Calculated properties

## GaBNP (#12), nanosheet, 1-layer
HSE06+D3 results
VBM depth below vacuum: 5.9 eV

## LiSn₃BiTe₅, slab cut parallel to the (112̄0) plane, film thickness ~9 Å, plane indexed on the ordered lattice
DFT-PBEsol results
a-axis lattice constant: 7.626 Å
lattice parameter b: 18.21 Å
mean nearest-neighbor separation: 2.889 Å
geometric thickness (center to center of the outermost atoms): 6.915 Å